Formula  Symmetry  Case  Functional  Remark  Result
bare Co(0001)  -  O atom (bonded to H and S) of intact adsorbed MeSO3H, coverage 1.19 per nm²  r2SCAN on r2SCAN+rVV10 geometries  at best metastable, as a reacted form is lower  ground-state q_Bader(O) -1.32 e; Bader charge of O with the core hole (hole charge included) -0.84 e; gain in QTAIM electron population of the adsorbate due to the core hole (exaggerates the charge transfer) 0.49
am-HfO2 with a surface OH concentration of 6.7 per nm²  -  surface O atom (bonded to Hf, and to W of the adsorbate; 1.1 Å below the adsorbate-free surface's top heavy atom) beside intact adsorbed WCl6, at a coverage of 0.84/nm²  r2SCAN on r2SCAN+rVV10 geometries  one small patch, and a learned potential made the glass; at best metastable, as a reacted form is lower; a bond of the surface opens  ground-state q_Bader(O) -1.01 e; Bader charge of O with the core hole (hole charge included) -0.68 e
hexagonal lanthanum sesquioxide  -  Si_La–Ge_La pair, q = 0  r2SCAN  -  net Bader charge of one oxygen atom located 1.4 Å from the centre of the defect -1.53 e; net Bader charge of one oxygen atom located 2.0 Å from the centre of the defect -1.56 e; mean QTAIM charge q(O) of 2 atoms 2.4 Å from the centre of the defect -1.36 e; mean QTAIM charge q(O) of 2 atoms 3.1 Å from the centre of the defect -1.56 e; mean QTAIM charge q(La) of 2 atoms 3.3 Å from the centre of the defect 2.10 e; mean QTAIM charge q(O) of 2 atoms 3.5 Å from the centre of the defect -1.40 e
bare Ge(100), with buckled dimers (p(2×2))  -  O atom (bonded to C, and to Ge of the surface) of intact adsorbed EtCOOH, coverage 0.78 per nm²  r2SCAN on r2SCAN+rVV10 geometries  -  ground-state q_Bader(O) -1.23 e
hafnium zirconate  Pc, No. 7  Y_Hf–Sr_Hf pair, polar orthorhombic phase, alternating Hf/Zr (001) layers, charge state -1  r2SCAN  -  net Bader charge of one oxygen atom located 1.5 Å from the centre of the defect -0.74 e; net Bader charge of one oxygen atom located 1.9 Å from the centre of the defect -1.35 e; net Bader charge of one oxygen atom located 2.2 Å from the centre of the defect -1.35 e; net Bader charge of one oxygen atom located 2.7 Å from the centre of the defect -0.78 e; net Bader charge of one oxygen atom located 2.8 Å from the centre of the defect -1.33 e; net Bader charge of one oxygen atom located 2.9 Å from the centre of the defect -1.33 e
clean α-Al2O3(0001)  -  surface O atom (bonded to 2 Al, and to C of the adsorbate; 0.2 Å above the adsorbate-free surface's top heavy atom) beside intact adsorbed COS, at a coverage of 0.73/nm²  r2SCAN on r2SCAN+rVV10 geometries  -  ground-state q_Bader(O) -1.41 e; Bader charge of O with the core hole (hole charge included) -0.84 e
bare Cu(100) slab  -  O atom (bonded to Mo, and to Cu of the surface) of intact adsorbed MoO2Cl2, at a coverage of 0.99/nm²  r2SCAN on r2SCAN+rVV10 geometries  at best metastable, as a reacted form is lower  ground-state q_Bader(O) -0.88 e; Bader charge of O with the core hole (hole charge included) -0.64 e; gain in QTAIM electron population of the adsorbate due to the core hole (exaggerates the charge transfer) 0.89
wurtzite ZnO(10-10) bearing 11.9 F per nm² after fluorination  -  surface O atom (bonded to Zn, and to Mo of the adsorbate; 0.9 Å above the adsorbate-free surface's top heavy atom) beside intact adsorbed MoF6, at a coverage of 0.75/nm²  r2SCAN on r2SCAN+rVV10 geometries  the surface is metastable, as it has a lower form; partly dissociated, with a bond stretched by over 18%; at best metastable, as a reacted form is lower; a bond of the surface opens; less sure, as electrons probably drifted into a level that the hole pulls down  Bader charge of O with the core hole (hole charge included) -0.53 e